First-principles data

DFT (LDA) run on WMo3Se2Te6 (space group #156), point defect Sb_W, substitution level 1/4 (remark: doubtful) finished: total magnetization of the cell = 0.998 μ_B
DFT-PBEsol run on HfCo2 (space group #227), point defect Ni_Co, substitution level 1/16 (remark: doubtful) finished: total magnetization of the cell = 5.938 μ_B
DFT-r2SCAN run on Sc5InN6 (space group #164), neutral point defect V_Sc (site 3 of 3), 48 atoms per supercell (remark: doubtful: the moment doesn't fit the electron count, so bands are partly filled on this k-mesh) finished: total magnetization of the cell = 1.805 μ_B, maximum atom-resolved spin moment = 0.186 μ_B
DFT-PBEsol run on Ge3N4 (germanium(IV) nitride) (space group #220), point defect Bi_Ge, 8.33% Bi substitution (remark: doubtful) finished: total magnetization of the cell = 0.408 μ_B, maximum atom-resolved spin moment = 0.054 μ_B